{"compound": "wurtzite GaN", "space_group": "P63mc", "system": "Be on Ga's site next to Si on Ga's site, charge 0, atom: Be with 4 N at 1.77 to 2.02 Å, part of the defect", "method": "PBEsol ΔSCF on r2SCAN geometries", "remark": "such values missed their lab check, which had only other elements", "ΔE_B(Be 1s) relative to Be_Ga (q = -1) [eV]": 0.60}